{"formula": "Ba2CsAsBr2", "sg": "#187", "xc": "PBEsol", "shear modulus (Hill average) [GPa]": 11.17, "Young's modulus (Hill average) [GPa]": 28.78, "elastic constant C11 [GPa]": 36.60, "elastic constant C12 [GPa]": 18.43, "elastic constant C13 [GPa]": 12.83}
{"formula": "FeRuP", "sg": "Amm2", "xc": "MACE-MPA-0 (machine-learned potential)", "shear modulus (Hill average) [GPa]": 64.36, "Young's modulus (Hill average) [GPa]": 176.2}